{"formula": "isolated system of one neutral chromium atom and one neutral bromine atom", "case": "lowest electronic state found, relative to the separate atoms", "xc": "scalar-relativistic PBE0", "remark": "not checked against measurements", "interatomic potential energy U(r) at r = 0.25 Å [eV]": 8852.7, "interatomic potential energy U(r) at r = 0.3 Å [eV]": 5794.1, "interatomic potential energy U(r) at r = 0.35 Å [eV]": 4002.1, "interatomic potential energy U(r) at r = 0.4 Å [eV]": 2718.9, "interatomic potential energy U(r) at r = 0.45 Å [eV]": 1902.9, "interatomic potential energy U(r) at r = 0.5 Å [eV]": 1376.8}
{"formula": "an isolated pair of neutral Kr and Te atoms", "case": "lowest electronic state found, relative to the separate atoms", "xc": "scalar-relativistic CCSD(T)", "remark": "not checked against measurements", "interatomic potential energy U(r) at r = 2.6 Å [eV]": 1.177, "interatomic potential energy U(r) at r = 2.8 Å [eV]": 0.762, "interatomic potential energy U(r) at r = 3 Å [eV]": 0.395, "interatomic potential energy U(r) at r = 3.25 Å [eV]": 0.160, "interatomic potential energy U(r) at r = 3.5 Å [eV]": 0.053, "interatomic potential energy U(r) at r = 3.75 Å [eV]": 0.007}
{"formula": "isolated system of one neutral argon atom and one neutral lanthanum atom", "case": "lowest electronic state found, relative to the separate atoms", "xc": "scalar-relativistic PBE0", "remark": "not checked against measurements", "interatomic potential energy U(r) at r = 0.6 Å [eV]": 987.3, "interatomic potential energy U(r) at r = 0.7 Å [eV]": 597.0, "interatomic potential energy U(r) at r = 0.8 Å [eV]": 385.6, "interatomic potential energy U(r) at r = 0.9 Å [eV]": 260.1, "interatomic potential energy U(r) at r = 1 Å [eV]": 179.1, "interatomic potential energy U(r) at r = 1.1 Å [eV]": 123.1}
{"formula": "an isolated pair of neutral Ca and Nb atoms", "case": "lowest electronic state found, relative to the separate atoms", "xc": "scalar-relativistic MP2", "remark": "not checked against measurements", "interatomic potential energy U(r) at r = 0.4 Å [eV]": 2762.6, "interatomic potential energy U(r) at r = 0.45 Å [eV]": 1972.2, "interatomic potential energy U(r) at r = 0.5 Å [eV]": 1454.8, "interatomic potential energy U(r) at r = 0.6 Å [eV]": 842.9, "interatomic potential energy U(r) at r = 0.7 Å [eV]": 513.7, "interatomic potential energy U(r) at r = 0.8 Å [eV]": 316.4}
{"formula": "isolated system of one neutral cobalt atom and one neutral selenium atom", "case": "lowest electronic state found, relative to the separate atoms", "xc": "scalar-relativistic PBE0", "remark": "not checked against measurements", "interatomic potential energy U(r) at r = 0.25 Å [eV]": 9473.6, "interatomic potential energy U(r) at r = 0.3 Å [eV]": 6220.1, "interatomic potential energy U(r) at r = 0.35 Å [eV]": 4186.3, "interatomic potential energy U(r) at r = 0.4 Å [eV]": 2835.1, "interatomic potential energy U(r) at r = 0.45 Å [eV]": 1991.0, "interatomic potential energy U(r) at r = 0.5 Å [eV]": 1447.7}
{"formula": "isolated system of one neutral chlorine atom and one neutral vanadium atom", "case": "lowest electronic state found, relative to the separate atoms", "xc": "scalar-relativistic PBE0", "remark": "not checked against measurements", "interatomic potential energy U(r) at r = 0.2 Å [eV]": 7564.4, "interatomic potential energy U(r) at r = 0.25 Å [eV]": 4851.4, "interatomic potential energy U(r) at r = 0.3 Å [eV]": 3191.7, "interatomic potential energy U(r) at r = 0.35 Å [eV]": 2175.9, "interatomic potential energy U(r) at r = 0.4 Å [eV]": 1540.4, "interatomic potential energy U(r) at r = 0.45 Å [eV]": 1117.5}
{"formula": "isolated system of one neutral nickel atom and one neutral barium atom", "case": "lowest electronic state found, relative to the separate atoms", "xc": "scalar-relativistic Hartree-Fock", "remark": "not checked against measurements", "interatomic potential energy U(r) at r = 0.3 Å [eV]": 9404.6, "interatomic potential energy U(r) at r = 0.35 Å [eV]": 6319.8, "interatomic potential energy U(r) at r = 0.4 Å [eV]": 4438.9, "interatomic potential energy U(r) at r = 0.45 Å [eV]": 3126.6, "interatomic potential energy U(r) at r = 0.5 Å [eV]": 2230.9, "interatomic potential energy U(r) at r = 0.6 Å [eV]": 1224.0}
{"formula": "isolated system of one neutral helium atom and one neutral tantalum atom", "case": "lowest electronic state found, relative to the separate atoms", "xc": "scalar-relativistic CCSD(T)", "remark": "not checked against measurements; lacks spin-orbit coupling, which matters here", "interatomic potential energy U(r) at r = 1.2 Å [eV]": 8.537, "interatomic potential energy U(r) at r = 1.3 Å [eV]": 5.372, "interatomic potential energy U(r) at r = 1.4 Å [eV]": 3.388, "interatomic potential energy U(r) at r = 1.5 Å [eV]": 2.167, "interatomic potential energy U(r) at r = 1.6 Å [eV]": 1.431, "interatomic potential energy U(r) at r = 1.8 Å [eV]": 0.740}
{"formula": "isolated system of one neutral beryllium atom and one neutral sulfur atom", "case": "lowest electronic state found, relative to the separate atoms", "xc": "scalar-relativistic ωB97M-V", "remark": "not checked against measurements", "interatomic potential energy U(r) at r = 0.3 Å [eV]": 731.0, "interatomic potential energy U(r) at r = 0.35 Å [eV]": 515.7, "interatomic potential energy U(r) at r = 0.4 Å [eV]": 369.8, "interatomic potential energy U(r) at r = 0.45 Å [eV]": 269.7, "interatomic potential energy U(r) at r = 0.5 Å [eV]": 200.4, "interatomic potential energy U(r) at r = 0.6 Å [eV]": 117.2}
{"formula": "isolated system of one neutral vanadium atom and one neutral rhenium atom", "case": "lowest electronic state found, relative to the separate atoms", "xc": "scalar-relativistic CCSD(T)", "remark": "not checked against measurements; lacks spin-orbit coupling, which matters here; less sure, as one determinant describes the pair poorly", "interatomic potential energy U(r) at r = 1.8 Å [eV]": -2.733}
{"formula": "an isolated pair of neutral Ag and Sn atoms", "case": "lowest electronic state found, relative to the separate atoms", "xc": "scalar-relativistic r2SCAN", "remark": "not checked against measurements", "interatomic potential energy U(r) at r = 0.8 Å [eV]": 654.8, "interatomic potential energy U(r) at r = 0.9 Å [eV]": 411.6, "interatomic potential energy U(r) at r = 1 Å [eV]": 266.2, "interatomic potential energy U(r) at r = 1.1 Å [eV]": 174.3, "interatomic potential energy U(r) at r = 1.2 Å [eV]": 112.7, "interatomic potential energy U(r) at r = 1.3 Å [eV]": 71.91}
{"formula": "isolated system of one neutral hydrogen atom and one neutral iron atom", "case": "lowest electronic state found, relative to the separate atoms", "xc": "scalar-relativistic ωB97M-V", "remark": "not checked against measurements", "interatomic potential energy U(r) at r = 0.25 Å [eV]": 394.3, "interatomic potential energy U(r) at r = 0.3 Å [eV]": 259.3, "interatomic potential energy U(r) at r = 0.35 Å [eV]": 174.9, "interatomic potential energy U(r) at r = 0.4 Å [eV]": 120.8, "interatomic potential energy U(r) at r = 0.45 Å [eV]": 85.30, "interatomic potential energy U(r) at r = 0.5 Å [eV]": 61.40}
{"formula": "system of two uncharged Si atoms in free space", "case": "lowest electronic state found, relative to the separate atoms", "xc": "scalar-relativistic Hartree-Fock", "remark": "not checked against measurements", "interatomic potential energy U(r) at r = 1.5 Å [eV]": 7.102, "interatomic potential energy U(r) at r = 1.6 Å [eV]": 4.122, "interatomic potential energy U(r) at r = 1.8 Å [eV]": 0.354, "interatomic potential energy U(r) at r = 2 Å [eV]": -1.306}
{"formula": "isolated system of one neutral titanium atom and one neutral zirconium atom", "case": "lowest electronic state found, relative to the separate atoms", "xc": "scalar-relativistic MP2", "remark": "not checked against measurements; far from CCSD(T), as second order isn't enough", "interatomic potential energy U(r) at r = 1.3 Å [eV]": 24.02, "interatomic potential energy U(r) at r = 1.4 Å [eV]": 12.51, "interatomic potential energy U(r) at r = 1.5 Å [eV]": 5.334, "interatomic potential energy U(r) at r = 1.8 Å [eV]": -3.380}
{"formula": "an isolated pair of neutral K and Nb atoms", "case": "lowest electronic state found, relative to the separate atoms", "xc": "scalar-relativistic ωB97M-V", "remark": "not checked against measurements", "interatomic potential energy U(r) at r = 1.2 Å [eV]": 57.61, "interatomic potential energy U(r) at r = 1.3 Å [eV]": 38.97, "interatomic potential energy U(r) at r = 1.4 Å [eV]": 26.44, "interatomic potential energy U(r) at r = 1.5 Å [eV]": 17.86, "interatomic potential energy U(r) at r = 1.6 Å [eV]": 11.95, "interatomic potential energy U(r) at r = 1.8 Å [eV]": 5.218}
{"formula": "an isolated pair of neutral Cs and Re atoms", "case": "lowest electronic state found, relative to the separate atoms", "xc": "scalar-relativistic PBE0", "remark": "not checked against measurements", "interatomic potential energy U(r) at r = 0.9 Å [eV]": 510.9, "interatomic potential energy U(r) at r = 1 Å [eV]": 325.7, "interatomic potential energy U(r) at r = 1.1 Å [eV]": 210.7}
{"formula": "isolated system of one neutral germanium atom and one neutral indium atom", "case": "lowest electronic state found, relative to the separate atoms", "xc": "scalar-relativistic LDA", "remark": "not checked against measurements", "interatomic potential energy U(r) at r = 2.4 Å [eV]": -2.632}
{"formula": "isolated system of one neutral lithium atom and one neutral xenon atom", "case": "lowest electronic state found, relative to the separate atoms", "xc": "scalar-relativistic LDA", "remark": "not checked against measurements", "interatomic potential energy U(r) at r = 2.4 Å [eV]": 0.270, "interatomic potential energy U(r) at r = 2.6 Å [eV]": 0.109, "interatomic potential energy U(r) at r = 2.8 Å [eV]": 0.031, "interatomic potential energy U(r) at r = 3 Å [eV]": -0.009, "interatomic potential energy U(r) at r = 3.25 Å [eV]": -0.034, "interatomic potential energy U(r) at r = 3.5 Å [eV]": -0.046}
{"formula": "isolated system of one neutral boron atom and one neutral magnesium atom", "case": "lowest electronic state found, relative to the separate atoms", "xc": "scalar-relativistic r2SCAN", "remark": "not checked against measurements", "interatomic potential energy U(r) at r = 0.7 Å [eV]": 69.54, "interatomic potential energy U(r) at r = 0.8 Å [eV]": 45.48, "interatomic potential energy U(r) at r = 0.9 Å [eV]": 31.41, "interatomic potential energy U(r) at r = 1 Å [eV]": 22.51, "interatomic potential energy U(r) at r = 1.1 Å [eV]": 16.35, "interatomic potential energy U(r) at r = 1.2 Å [eV]": 11.75}
{"formula": "isolated system of one neutral selenium atom and one neutral platinum atom", "case": "lowest electronic state found, relative to the separate atoms", "xc": "scalar-relativistic LDA", "remark": "not checked against measurements; lacks spin-orbit coupling, which matters here", "interatomic potential energy U(r) at r = 1.8 Å [eV]": -2.472, "interatomic potential energy U(r) at r = 2 Å [eV]": -5.045}
{"formula": "an isolated pair of neutral Cl and Kr atoms", "case": "lowest electronic state found, relative to the separate atoms", "xc": "scalar-relativistic r2SCAN", "remark": "not checked against measurements", "interatomic potential energy U(r) at r = 0.2 Å [eV]": 11272.4, "interatomic potential energy U(r) at r = 0.25 Å [eV]": 6906.5, "interatomic potential energy U(r) at r = 0.3 Å [eV]": 4494.8, "interatomic potential energy U(r) at r = 0.35 Å [eV]": 3095.0, "interatomic potential energy U(r) at r = 0.4 Å [eV]": 2233.3, "interatomic potential energy U(r) at r = 0.45 Å [eV]": 1643.3}
{"formula": "an isolated pair of neutral Sc atoms", "case": "lowest electronic state found, relative to the separate atoms", "xc": "scalar-relativistic ωB97M-V", "remark": "not checked against measurements", "interatomic potential energy U(r) at r = 0.2 Å [eV]": 8485.2, "interatomic potential energy U(r) at r = 0.25 Å [eV]": 5377.8, "interatomic potential energy U(r) at r = 0.3 Å [eV]": 3533.7, "interatomic potential energy U(r) at r = 0.35 Å [eV]": 2411.4, "interatomic potential energy U(r) at r = 0.4 Å [eV]": 1689.1, "interatomic potential energy U(r) at r = 0.45 Å [eV]": 1218.5}
{"formula": "isolated system of one neutral phosphorus atom and one neutral iridium atom", "case": "lowest electronic state found, relative to the separate atoms", "xc": "scalar-relativistic Hartree-Fock", "remark": "not checked against measurements", "interatomic potential energy U(r) at r = 0.6 Å [eV]": 899.5, "interatomic potential energy U(r) at r = 0.7 Å [eV]": 532.8, "interatomic potential energy U(r) at r = 0.8 Å [eV]": 326.9}
{"formula": "an isolated pair of neutral Ga and Br atoms", "case": "lowest electronic state found, relative to the separate atoms", "xc": "scalar-relativistic LDA", "remark": "not checked against measurements", "interatomic potential energy U(r) at r = 2 Å [eV]": -4.155}
{"formula": "isolated system of one neutral tungsten atom and one neutral iridium atom", "case": "lowest electronic state found, relative to the separate atoms", "xc": "scalar-relativistic PBE0", "remark": "not checked against measurements", "interatomic potential energy U(r) at r = 0.45 Å [eV]": 7502.5, "interatomic potential energy U(r) at r = 0.5 Å [eV]": 5276.0, "interatomic potential energy U(r) at r = 0.6 Å [eV]": 2660.0, "interatomic potential energy U(r) at r = 0.7 Å [eV]": 1447.6, "interatomic potential energy U(r) at r = 0.8 Å [eV]": 822.2, "interatomic potential energy U(r) at r = 0.9 Å [eV]": 479.3}
{"formula": "an isolated pair of neutral K and Ca atoms", "case": "lowest electronic state found, relative to the separate atoms", "xc": "scalar-relativistic MP2", "remark": "not checked against measurements", "interatomic potential energy U(r) at r = 1.1 Å [eV]": 69.52, "interatomic potential energy U(r) at r = 1.2 Å [eV]": 49.96, "interatomic potential energy U(r) at r = 1.3 Å [eV]": 36.48, "interatomic potential energy U(r) at r = 1.4 Å [eV]": 26.88, "interatomic potential energy U(r) at r = 1.5 Å [eV]": 20.00, "interatomic potential energy U(r) at r = 1.6 Å [eV]": 15.04}
{"formula": "isolated system of one neutral calcium atom and one neutral tantalum atom", "case": "lowest electronic state found, relative to the separate atoms", "xc": "scalar-relativistic MP2", "remark": "not checked against measurements", "interatomic potential energy U(r) at r = 0.9 Å [eV]": 221.3}
{"formula": "isolated system of one neutral phosphorus atom and one neutral zirconium atom", "case": "lowest electronic state found, relative to the separate atoms", "xc": "scalar-relativistic Hartree-Fock", "remark": "not checked against measurements", "interatomic potential energy U(r) at r = 0.2 Å [eV]": 11007.1, "interatomic potential energy U(r) at r = 0.25 Å [eV]": 6745.7, "interatomic potential energy U(r) at r = 0.3 Å [eV]": 4403.4, "interatomic potential energy U(r) at r = 0.35 Å [eV]": 3044.7, "interatomic potential energy U(r) at r = 0.4 Å [eV]": 2201.5, "interatomic potential energy U(r) at r = 0.45 Å [eV]": 1607.1}
{"formula": "isolated system of one neutral bromine atom and one neutral tantalum atom", "case": "lowest electronic state found, relative to the separate atoms", "xc": "scalar-relativistic LDA", "remark": "not checked against measurements; lacks spin-orbit coupling, which matters here", "interatomic potential energy U(r) at r = 1.8 Å [eV]": 0.721, "interatomic potential energy U(r) at r = 2 Å [eV]": -3.183, "interatomic potential energy U(r) at r = 2.2 Å [eV]": -4.444}
{"formula": "system of two uncharged Fe atoms in free space", "case": "lowest electronic state found, relative to the separate atoms", "xc": "scalar-relativistic ωB97M-V", "remark": "not checked against measurements", "interatomic potential energy U(r) at r = 0.6 Å [eV]": 561.5, "interatomic potential energy U(r) at r = 0.7 Å [eV]": 303.2, "interatomic potential energy U(r) at r = 0.8 Å [eV]": 172.9, "interatomic potential energy U(r) at r = 0.9 Å [eV]": 100.2, "interatomic potential energy U(r) at r = 1 Å [eV]": 57.59, "interatomic potential energy U(r) at r = 1.1 Å [eV]": 32.95}
{"formula": "isolated system of one neutral neon atom and one neutral xenon atom", "case": "lowest electronic state found, relative to the separate atoms", "xc": "scalar-relativistic ωB97M-V", "remark": "the same calculation in r2SCAN missed its lab check on noble gases' repulsion below 80 eV", "interatomic potential energy U(r) at r = 3 Å [eV]": 0.068, "interatomic potential energy U(r) at r = 3.25 Å [eV]": 0.015}
{"formula": "an isolated pair of neutral V and Nb atoms", "case": "lowest electronic state found, relative to the separate atoms", "xc": "scalar-relativistic CCSD(T)", "remark": "not checked against measurements; less sure, as one determinant describes the pair poorly", "interatomic potential energy U(r) at r = 0.7 Å [eV]": 523.7, "interatomic potential energy U(r) at r = 1.8 Å [eV]": -2.707}